Calculated properties

formula & space group & system & method & surface energy [J/m2] \\
\hline
RhCo2 & P-3m1 & (10-10) surface, 9.0 Å film & DFT-PBE & 2.22 \\